{"formula": "gas-phase reaction HfI4 + NH3 → HfI3(NH2) + HI", "xc": "transition-state theory on CCSD(T)//PBE0-D3(BJ)", "remark": "not checked against measurements; the barrier from the reactants' complex may be much higher", "log10 of the pseudo-first-order rate constant in s⁻¹ at 100 Pa of co-reactant and 200 °C": -5.0, "log10 of the pseudo-first-order rate constant in s⁻¹ at 100 Pa of co-reactant and 300 °C": -3.5, "log10 of the pseudo-first-order rate constant in s⁻¹ at 100 Pa of co-reactant and 400 °C": -2.4}